Simulation summary

formula  symmetry  method  remark  result
Ga2Ta5Si  I4/mcm  r²SCAN  -  N(EF) 0.40 per eV per atom
PtY2Ge6  Amm2  r²SCAN  -  E_form -0.57 eV per atom
PdIrRh6  P4/mmm  r²SCAN  -  energy width ΔE of the hyperbolic window 0.00 eV; mean imaginary dielectric constant ε₂ due to interband transitions at wavelengths of 800 to 2500 nm 98
VNbB  I4/mmm  r²SCAN  metallic, and in good metals electrons carry most of the heat  Pugh's ratio B/G 1.76; longitudinal speed of sound 7.76 km s⁻¹; transverse sound velocity 4.41 km s⁻¹; Debye-averaged speed of sound 4.91 km s⁻¹; Debye temperature TD 637 K; amorphous limit of the lattice thermal conductivity 1.8 W/m-K
ordered Ba0.5Sr0.5Mg  Cm  r²SCAN  -  real relative permittivity (n² − k²) at 633 nm -6.7; imaginary part of the dielectric function at 633 nm 9.7
BiPbAgF6  P-31c  r2SCAN shifted to the HSE06 gap  -  ordinary refractive index at 589 nm 1.74; refractive index n in the crystallographic c direction at λ = 589 nm 1.71
BeRbCsCl4  P21/m  r2SCAN+rVV10  -  E above hull 6 meV/atom; E_coh per atom 3.69 eV per atom; density ρ 3.08 g/cm³
Sn2Ti3Cr3Li4O16  Cm  r2SCAN+U  -  absolute value of the spin moment μS at the Cr site (SOC included) 2.40 μ_B; total spin magnetic moment with spin-orbit coupling 2.00 μB per formula unit
Al3CuSc2  P63/mmc  r²SCAN  -  mean Bader basin volume V_Bader of Sc 12.4 Å^3; mean Bader basin volume V_Bader of Cu 22.4 Å^3; mean Bader basin volume V_Bader of Al 18.3 Å^3
K3LiNp2O6  C2/m  HSE06  -  calculated energy band gap 3.33 eV
Pt5RhMo2  Amm2  r²SCAN  -  volume-normalised absorption cross-section of a small spherical particle in water over 400–700 nm 6.8 μm²/μm³; volume-normalised absorption cross-section of a small spherical particle in water over 700–1350 nm 2.8 μm²/μm³
RuSc6As2  P-62m  r²SCAN  -  magnetisation μ0M 0.054 T; spin polarisation at the Fermi level 44 %